DFT results

Crystal	Space group	Case	Functional	Debye temperature from elastic constants [K]
Hf2ZrPd4Ge2Si2	Immm	at the lattice parameters of Hf2ZrNi4Ge2Si2	r2SCAN	462.4